Computed values

Crystal; Case; Functional; Remark; Thermochemical reaction threshold ΔE(0 K) [eV]
F⁺ fragment ion production via e⁻ + C2F3I → CF2CI + F⁺ + 2e⁻ in the gas phase; parent molecule: trifluoroiodoethylene; ωB97M-V//ωB97X-D3(BJ); -; 22.39
dissociative electron attachment to gas-phase C2H3Cl yielding H⁻ and CHClCH; parent molecule: chloroethylene; B2GP-PLYP-D3(BJ)//ωB97X-D3(BJ); not checked against measurements; 4.21
the gas-phase dissociative electron attachment e⁻ + BeCl2 → BeCl⁻ + Cl; -; B2GP-PLYP-D3(BJ)//ωB97X-D3(BJ); not checked against measurements; 4.40
the gas-phase dissociative electron attachment e⁻ + Htfac → CF3C(OH)CHC(O)CH2 + H⁻; parent molecule: trifluoroacetylacetone (enol); B2GP-PLYP-D3(BJ)//ωB97X-D3(BJ); not checked against measurements; 3.51
gas-phase dissociative electron attachment e⁻ + GaBr3(NCMe) → GaBr2(NCMe)⁻ (as loosely held pieces) + Br; NCMe: acetonitrile; PBE0-D3(BJ)//ωB97X-D3(BJ); not checked against measurements; 0.71
Br⁺ + Bi + 2e⁻ channel in the electron ionization of gas-phase BiBr; -; r²SCAN-D4//ωB97X-D3(BJ); not checked against measurements; 14.56
the gas-phase dissociative electron attachment e⁻ + SOF3 → SOF2⁻ + F; -; r²SCAN-D4//ωB97X-D3(BJ); not checked against measurements; 0.05
gas-phase dissociative ionization e⁻ + MoCp2Me2 → MoCp2Me + CH3⁺ + 2 e⁻; -; r²SCAN-D4//ωB97X-D3(BJ); not checked against measurements; 11.85